{"formula": "first intermediate of aqueous Br2-driven oxidation of the In-Sb bond of In(OH)2(H2O)-SbH2, an InSb cluster model", "case": "3 further explicit waters, etchant at 1 mol/L, multistep oxidation; at this point: with the bond whole and no new group other than water on the metal after the oxidant has split", "xc": "B3LYP-D4/C-PCM", "In-Sb distance (bond to the leaving group) [Å]": 3.206}